Calculated properties

1. amorphous 4:1:1 indium-gallium-zinc oxide, O atom (bonded to 4 In at 2.15 to 2.28 Å), defect-free, quenched sample 5: r2SCAN with semicore states (remark: such values missed their lab check; a learned potential made the glass) nuclear quadrupole coupling constant C_Q of ¹⁷O 2.00 MHz
2. single Ir adatom on bare α-quartz SiO2(0001), closed by siloxane bridges: transition-state theory on PBEsol with r2SCAN+rVV10's prefactor (remark: the same calculation in r2SCAN+rVV10 missed its lab check on barriers) single-path hopping rate in the most favorable direction at 25 °C 6.8e-13 s⁻¹, single-path hopping rate in the most favorable direction at 100 °C 7.2e-08 s⁻¹, single-path hopping rate in the most favorable direction at 250 °C 0.038 s⁻¹, single-path hopping rate in the most favorable direction at 400 °C 57 s⁻¹